Computed values

Within r2SCAN ΔSCF on r2SCAN+rVV10 geometries, a surface Si atom (bonded to 3 C, and to N of the adsorbate; level with the adsorbate-free surface's top heavy atom; one of 3 alike) beside intact adsorbed Hf(NMe2)4 on bare 4H-SiC(11-20) (coverage 0.93 per nm²) (remark: its lab check passed, but had no case like this; partly dissociated, with a bond stretched by over 18%) is found to have a Si 2p3/2 core ionization energy (relative to the vacuum level of the surface with no adsorbate, calibrated using one experimental peak) of 105.69 eV, a Si 2p3/2 relative binding energy (substrate line set to zero) of 0.16 eV, an initial-state contribution to the substrate-referenced silicon 2p3/2 binding-energy shift of 0.02 eV and a Si 2p3/2 core-level shift from the substrate line (final-state part only) of 0.14 eV.
Within r2SCAN ΔSCF on r2SCAN+rVV10 geometries, a Si atom (bonded to H and 3 C) of intact adsorbed SiHMe3 on amorphous HfO2 surface at a coverage of 6.7 F atoms per nm² (surface coverage 0.84 nm⁻²) (remark: its lab check passed, but had no case like this; one small patch, and a learned potential made the glass; the surface is metastable, as it has a lower form) is found to have a Si 2p3/2 core ionization energy (relative to the vacuum level of the surface with no adsorbate, calibrated using one experimental peak) of 106.36 eV.